We ran r2SCAN meta-GGA on the (001) surface of Pt2Ta in I4/mmm (film thickness 8.4 Å) and found that its work function Φ is 5.34 eV.
We ran HISS on the (110) surface of Al2Fe3B2 in Cmmm (film thickness 14.2 Å) and found that its density of electronic states g(E) within roughly 0.2 eV on either side of the Fermi level is 0.185 states/eV per atom, its spin polarization around the Fermi energy is -15.87 % and its largest single-site spin moment (m_max) is 2.757 Bohr magnetons.